Calculated properties

harmonic transition-state theory on optB88-vdW//rev-vdW-DF2 predicts that the reaction Sc(N(CH3)2)3* + H* → Sc(N(CH3)2)2* + HN(CH3)2* on Al/Sc-terminated Al3Sc(111) precovered with 10.3 H per nm² (2.03 nm² cell) (remark: the same calculation in rev-vdW-DF2 missed its lab check on clean surfaces' barriers; the surface itself rearranges; the barrier may be too low, as DFT didn't follow the whole path; DFT didn't follow the whole path; may be too fast, as any rise to the separated fragments isn't counted) has a log10 of the site-normalized forward rate constant in s⁻¹ at unit coverages, 200 °C of 2.7, a log10 of the site-normalized forward rate constant in s⁻¹ at unit coverages, 300 °C of 4.5 and a log10 of the site-normalized forward rate constant in s⁻¹ at unit coverages, 400 °C of 5.8.
harmonic transition-state theory on optB88-vdW//rev-vdW-DF2 predicts that the reaction CH2CCH* → CHCCH* + H* on Ir(100) (remark: the same calculation in rev-vdW-DF2 missed its lab check on barriers) has a decadic logarithm of the forward rate coefficient in s⁻¹ at 200 °C of 0.8, a decadic logarithm of the forward rate coefficient in s⁻¹ at 300 °C of 3.0, a decadic logarithm of the forward rate coefficient in s⁻¹ at 400 °C of 4.5 and a 300 °C reverse rate constant per site at unit coverages, log10(k/s⁻¹) of 5.0.
harmonic transition-state theory on rev-vdW-DF2 predicts that the reaction Mo(NH2)(PF3)* → Mo(NH)(PF3)* + H* on Mo/N-terminated β-Mo2N(001) (remark: this method missed its lab check on barriers) has a decadic logarithm of the forward rate coefficient in s⁻¹ at 200 °C of 0.8, a decadic logarithm of the forward rate coefficient in s⁻¹ at 300 °C of 2.8 and a decadic logarithm of the forward rate coefficient in s⁻¹ at 400 °C of 4.2.
harmonic transition-state theory on rev-vdW-DF2 gives the reaction Hf(N(CH3)2)3Cp(NH)* → Hf(N(CH3)2)2Cp(NH)* + N(CH3)2* on Hf/N-terminated HfN(100) (remark: this method missed its lab check on barriers) a decadic logarithm of the forward rate coefficient in s⁻¹ at 200 °C of 8.4, a decadic logarithm of the forward rate coefficient in s⁻¹ at 300 °C of 9.3, a decadic logarithm of the forward rate coefficient in s⁻¹ at 400 °C of 9.8 and a 300 °C reverse rate constant per site at unit coverages, log10(k/s⁻¹) of 4.2.
harmonic transition-state theory on optB88-vdW//rev-vdW-DF2 gives the reaction H2* + I* → HI* + H* on Al/Cu-terminated θ-CuAl2(101) (remark: the same calculation in rev-vdW-DF2 missed its lab check on barriers) a log10 of the site-normalized forward rate constant in s⁻¹ at unit coverages, 200 °C of -3.4, a log10 of the site-normalized forward rate constant in s⁻¹ at unit coverages, 300 °C of -1.1, a log10 of the site-normalized forward rate constant in s⁻¹ at unit coverages, 400 °C of 0.5 and a 300 °C reverse rate constant per site at unit coverages, log10(k/s⁻¹) of 12.2.
harmonic transition-state theory on RPBE//rev-vdW-DF2 gives the elementary step CH3O* + * → CH3* + O* on Mo5Si3(110) with Si termination a decadic logarithm of the forward rate coefficient in s⁻¹ at 200 °C of 1.9, a decadic logarithm of the forward rate coefficient in s⁻¹ at 300 °C of 4.1, a decadic logarithm of the forward rate coefficient in s⁻¹ at 400 °C of 5.7 and a 300 °C reverse rate constant per site at unit coverages, log10(k/s⁻¹) of -3.6.
harmonic transition-state theory on r2SCAN+rVV10//rev-vdW-DF2 gives dissociation of adsorbed Si2H6 into 2 SiH3* on Ni/Si-terminated NiSi(111) precovered with 8.6 CO nm⁻² (1.16 nm² cell) (remark: the same calculation in rev-vdW-DF2 missed its lab check on clean surfaces' barriers; the surface itself rearranges; the saddle has no imaginary mode on a rigid slab; the layer rearranges into a higher form than its reference, and a lower one may exist; DFT didn't follow the whole path) a decadic logarithm of the forward rate coefficient in s⁻¹ at 200 °C of -9.8, a decadic logarithm of the forward rate coefficient in s⁻¹ at 300 °C of -6.4 and a decadic logarithm of the forward rate coefficient in s⁻¹ at 400 °C of -4.0.
harmonic transition-state theory on optB88-vdW//rev-vdW-DF2 predicts that H2* → 2 H* on Me-amd-precovered Ru(10-15) (2.4 Me-amd nm⁻²) (1.69 nm² cell, Me-amd: N,N'-dimethylacetamidinate) (remark: the same calculation in rev-vdW-DF2 missed its lab check on clean surfaces' barriers; an adsorbed state may be short-lived; it may split as it lands) has a decadic logarithm of the forward rate coefficient in s⁻¹ at 200 °C of 8.7, a decadic logarithm of the forward rate coefficient in s⁻¹ at 300 °C of 9.4 and a decadic logarithm of the forward rate coefficient in s⁻¹ at 400 °C of 10.0.
harmonic transition-state theory on r2SCAN+rVV10//rev-vdW-DF2 gives the reaction RhCp(CO)2* → RhCp(CO)* + CO* on Rh(211) precovered with 7.9 NH per nm² (1.78 nm² cell) (remark: the same calculation in rev-vdW-DF2 missed its lab check on clean surfaces' barriers; an adsorbate's ring lies on the surface, and has nearly left its metal; the barrier may be too high, as the path starts above the reactants' lowest state; the slab's lower magnetic state isn't used; may be too fast, as any rise to the separated fragments isn't counted) a decadic logarithm of the forward rate coefficient in s⁻¹ at 200 °C of 1.3, a decadic logarithm of the forward rate coefficient in s⁻¹ at 300 °C of 3.3 and a decadic logarithm of the forward rate coefficient in s⁻¹ at 400 °C of 4.7.
harmonic transition-state theory on optB88-vdW//rev-vdW-DF2 predicts that the reaction Al(acac)Cl* → AlCl* + acac* on Al-terminated NiAl(100) (acac: acetylacetonate) (remark: the same calculation in rev-vdW-DF2 missed its lab check on barriers; the saddle has no imaginary mode on a rigid slab) has a decadic logarithm of the forward rate coefficient in s⁻¹ at 200 °C of 2.5, a decadic logarithm of the forward rate coefficient in s⁻¹ at 300 °C of 4.5, a decadic logarithm of the forward rate coefficient in s⁻¹ at 400 °C of 5.8 and a 300 °C reverse rate constant per site at unit coverages, log10(k/s⁻¹) of 5.1.
harmonic transition-state theory on optB88-vdW//rev-vdW-DF2 gives the surface reaction CH3N(CH3)CHCH_ads → CH3N(CH2)CHCH_ads + H_ads on CoSi2(110), Co/Si termination (remark: the same calculation in rev-vdW-DF2 missed its lab check on barriers) a decadic logarithm of the forward rate coefficient in s⁻¹ at 200 °C of 2.5, a decadic logarithm of the forward rate coefficient in s⁻¹ at 300 °C of 4.2, a decadic logarithm of the forward rate coefficient in s⁻¹ at 400 °C of 5.4 and a 300 °C reverse rate constant per site at unit coverages, log10(k/s⁻¹) of 7.0.
harmonic transition-state theory on rev-vdW-DF2 gives CH3C(CH)OH(ads) → CH3C(CH)O(ads) + H(ads) on Al/Cu-terminated η2-CuAl(001) in the b < c < a axis setting (remark: this method missed its lab check on barriers) a decadic logarithm of the forward rate coefficient in s⁻¹ at 200 °C of 10.3, a decadic logarithm of the forward rate coefficient in s⁻¹ at 300 °C of 10.8, a decadic logarithm of the forward rate coefficient in s⁻¹ at 400 °C of 11.1 and a 300 °C reverse rate constant per site at unit coverages, log10(k/s⁻¹) of 1.0.
harmonic transition-state theory on optB88-vdW//rev-vdW-DF2 gives the reaction Co(iPr-dad)2* → Co(CH3CH(CH3)NCHCNCH(CH3)CH3)(iPr-dad)* + H* on Co/Si-terminated CoSi(100) precovered with 0.6 iPr-dad per nm² (1.56 nm² cell, iPr-dad: 1,4-diisopropyl-1,4-diazabutadiene) (remark: the same calculation in rev-vdW-DF2 missed its lab check on clean surfaces' barriers; may be too fast, as any rise to the separated fragments isn't counted) a decadic logarithm of the forward rate coefficient in s⁻¹ at 200 °C of 7.7, a decadic logarithm of the forward rate coefficient in s⁻¹ at 300 °C of 8.7 and a decadic logarithm of the forward rate coefficient in s⁻¹ at 400 °C of 9.4.
harmonic transition-state theory on optB88-vdW//rev-vdW-DF2 predicts that the elementary step *SiF → *F + *Si on Pt(111) (remark: the same calculation in rev-vdW-DF2 missed its lab check on barriers; the saddle has no imaginary mode on a rigid slab) has a decadic logarithm of the forward rate coefficient in s⁻¹ at 200 °C of -12.4, a decadic logarithm of the forward rate coefficient in s⁻¹ at 300 °C of -7.8, a decadic logarithm of the forward rate coefficient in s⁻¹ at 400 °C of -4.6 and a 300 °C reverse rate constant per site at unit coverages, log10(k/s⁻¹) of 13.1.
harmonic transition-state theory on rev-vdW-DF2 predicts that the reaction AlH(CH3)2* → AlH(CH3)* + CH3* on Al-terminated RuAl(100) precovered with 2.5 acac per nm² (1.61 nm² cell, acac: acetylacetonate) (remark: this method missed its lab check on clean surfaces' barriers; the layer rearranges into a higher form than its reference, and a lower one may exist) has a decadic logarithm of the forward rate coefficient in s⁻¹ at 200 °C of 0.8, a decadic logarithm of the forward rate coefficient in s⁻¹ at 300 °C of 2.9, a decadic logarithm of the forward rate coefficient in s⁻¹ at 400 °C of 4.4, a 300 °C reverse rate constant per site at unit coverages, log10(k/s⁻¹) of -4.5 and a log10 of the reactive sticking probability at 300 °C, assuming no blocking by the layer of -3.4.
harmonic transition-state theory on RPBE//rev-vdW-DF2 predicts that the reaction Si(CH3)2(N(CH3)2)* → Si(CH3)(N(CH3)2)* + CH3* on W(110) has a decadic logarithm of the forward rate coefficient in s⁻¹ at 200 °C of 6.9, a decadic logarithm of the forward rate coefficient in s⁻¹ at 300 °C of 8.0, a decadic logarithm of the forward rate coefficient in s⁻¹ at 400 °C of 8.7 and a 300 °C reverse rate constant per site at unit coverages, log10(k/s⁻¹) of 1.8.
harmonic transition-state theory on rev-vdW-DF2 gives the reaction SiH3CH3* → CH3* + SiH3* on Si-terminated NbSi2(10-12) precovered with 7.8 CH3O per nm² (1.53 nm² cell) (remark: this method missed its lab check on clean surfaces' barriers; the surface itself rearranges; an adsorbed state may be short-lived; the layer rearranges into a higher form than its reference, and a lower one may exist; only an estimate, as no saddle converged) a decadic logarithm of the forward rate coefficient in s⁻¹ at 200 °C of -14.4, a decadic logarithm of the forward rate coefficient in s⁻¹ at 300 °C of -10.2 and a decadic logarithm of the forward rate coefficient in s⁻¹ at 400 °C of -7.3.
harmonic transition-state theory on optB88-vdW//rev-vdW-DF2 gives the surface reaction H2O_ads → OH_ads + H_ads on Mo(321) with 7.2 × 10¹⁴ cm⁻² of preadsorbed Br (1.11 nm² cell) (remark: the same calculation in rev-vdW-DF2 missed its lab check on clean surfaces' barriers) a decadic logarithm of the forward rate coefficient in s⁻¹ at 200 °C of 8.3, a decadic logarithm of the forward rate coefficient in s⁻¹ at 300 °C of 9.1, a decadic logarithm of the forward rate coefficient in s⁻¹ at 400 °C of 9.6 and a 300 °C reverse rate constant per site at unit coverages, log10(k/s⁻¹) of -1.8.
harmonic transition-state theory on r2SCAN+rVV10//rev-vdW-DF2 predicts that the elementary step SiFN(CH3)2(ad) → N(CH3)2(ad) + SiF(ad) on HfSi(210) terminated by Si atoms (axis order b < c < a) (remark: the same calculation in rev-vdW-DF2 missed its lab check on barriers; the saddle has no imaginary mode on a rigid slab) has a decadic logarithm of the forward rate coefficient in s⁻¹ at 200 °C of 1.8, a decadic logarithm of the forward rate coefficient in s⁻¹ at 300 °C of 4.0, a decadic logarithm of the forward rate coefficient in s⁻¹ at 400 °C of 5.6 and a 300 °C reverse rate constant per site at unit coverages, log10(k/s⁻¹) of 11.2.
harmonic transition-state theory on r2SCAN+rVV10//rev-vdW-DF2 gives the reaction Ti(C6H6)2* → Ti(cyclo[CCHCHCHCHCH])(C6H6)* + H* on Si-terminated C54-TiSi2(111) precovered with 1.7 C6H6 per nm² (1.82 nm² cell) (remark: the same calculation in rev-vdW-DF2 missed its lab check on clean surfaces' barriers; the barrier may be too low, as DFT didn't follow the whole path; may be too fast, as any rise to the separated fragments isn't counted) a decadic logarithm of the forward rate coefficient in s⁻¹ at 200 °C of 7.3, a decadic logarithm of the forward rate coefficient in s⁻¹ at 300 °C of 8.1 and a decadic logarithm of the forward rate coefficient in s⁻¹ at 400 °C of 8.7.
harmonic transition-state theory on optB88-vdW//rev-vdW-DF2 predicts that the reaction AlCpI2* → AlCpI* + I* on Al/Co-terminated CoAl(110) (remark: the same calculation in rev-vdW-DF2 missed its lab check on barriers; a bond is so stretched that an adsorbate may be little more than its pieces; an adsorbate's ring lies on the surface, and has nearly left its metal; close to its periodic image, so may depend on the cell's size) has a decadic logarithm of the forward rate coefficient in s⁻¹ at 200 °C of 8.6.
harmonic transition-state theory on optB88-vdW//rev-vdW-DF2 predicts that the reaction Ta(HN(CH3)2)(N(CH3)2)2(NH)* → Ta(N(CH3)2)2(NH)* + HN(CH3)2* on N-terminated ε-TaN(10-11) (remark: the same calculation in rev-vdW-DF2 missed its lab check on barriers) has a decadic logarithm of the forward rate coefficient in s⁻¹ at 200 °C of 11.0, a decadic logarithm of the forward rate coefficient in s⁻¹ at 300 °C of 11.6, a decadic logarithm of the forward rate coefficient in s⁻¹ at 400 °C of 12.1 and a 300 °C reverse rate constant per site at unit coverages, log10(k/s⁻¹) of 0.3.
harmonic transition-state theory on r2SCAN+rVV10//rev-vdW-DF2 gives the surface reaction CH2C_ads → CHC_ads + H_ads on Ti5Si3(0001), Si/Ti termination (remark: the same calculation in rev-vdW-DF2 missed its lab check on barriers; run without spin, with rev-vdW-DF2's change with spin added; the program warned about an electronic state; an adsorbed atom has sunk below the surface) a decadic logarithm of the forward rate coefficient in s⁻¹ at 200 °C of 8.3, a decadic logarithm of the forward rate coefficient in s⁻¹ at 300 °C of 9.1 and a decadic logarithm of the forward rate coefficient in s⁻¹ at 400 °C of 9.7.
harmonic transition-state theory on r2SCAN+rVV10//rev-vdW-DF2 gives the surface reaction Si2Cl6(a) → SiCl2SiCl3(a) + Cl(a) on the Si termination of NiSi2(111) in the presence of 15.6 preadsorbed Si atoms per nm² (1.15 nm² cell) (remark: the same calculation in rev-vdW-DF2 missed its lab check on clean surfaces' barriers; may be too fast, as any rise to the separated fragments isn't counted) a decadic logarithm of the forward rate coefficient in s⁻¹ at 200 °C of 5.7, a decadic logarithm of the forward rate coefficient in s⁻¹ at 300 °C of 6.9, a decadic logarithm of the forward rate coefficient in s⁻¹ at 400 °C of 7.7 and a log10 of the reaction probability per gas-surface collision at 300 °C of -6.5.